Computed values

AgCuIn₄ (Fmmm), neutral Agᵢ defect, 24-atom cell
functional: DFT (PBEsol)
remark: doubtful
mean density of states in a window of roughly ±0.4 eV centred on EF: 0.296 states/eV per atom

Mg₂Sn₅(100) surface (P4/mbm), 10.4 Å film
functional: r2SCAN meta-GGA
remark: doubtful
mean density of states in a window of roughly ±0.2 eV centred on EF: 0.423 states/eV per atom